* ordered Sc₀.₆Ga₀.₂Al₀.₂N (R3m, #160): DFT (r2SCAN) unit-cell edge length a 3.102 angstrom, c 37.47 angstrom
* LaNiSb₂ (P4/nmm, #129): BEEF-vdW DOS within ~0.4 eV of E_F 0.642 states/eV per atom
* ScSbTe (Pnma, #62): DFT (r2SCAN) formation energy per atom -0.97 eV per atom
* BaSnNb₂O₈(110) surface (C2/m, #12), thickness t = 10.0 Å: HISS+SOC conduction band minimum below the vacuum level 2.02 eV
* InSn(001) surface (Pmmn, #59), thickness t = 20.1 Å: DFT-PBEsol DOS within ~0.2 eV of E_F 0.424 states/eV per atom
* Mg₄Au₂Sn (R3̄m, #166): PET-MAD-S 1.6 (machine-learned potential) bulk modulus B 62 GPa
* NiCu₈Ga₆ (R3̄, #148): PET-OMat-S (machine-learned potential) formation energy per atom -0.07 eV per atom
* CaBiO₂I (I4mm, #107), In(Ca), substitution level 1/5: hybrid DFT (HSE06) (remark: doubtful: it includes the strain energy of another functional's geometry) substitution energy E_sub 4.51 eV
* Sr₂Zn₃O₅ (Immm, #71): hybrid DFT (HSE06) formation energy per atom -1.94 eV per atom
* CaMgP₂TeSe₅ (P1, #1): rev-vdW-DF2 formation energy per atom -0.68 eV per atom
* Sc₄RuZnGa₂(101̄0) surface (R3̄m, #166), thickness t = 5.3 Å: DFT-PBEsol work function 3.50 eV
* Pd₆Ge₂S (P6̄2m, #189), Mn(Pd) (4-fold site), 16.7% Mn doping: DFT-PBEsol DOS within ~0.4 eV of E_F 0.382 states/eV per atom, spin polarization P close to the Fermi level -18.22 %, cell spin magnetic moment 1.776 μ_B, maximum site-projected spin moment 2.005 μ_B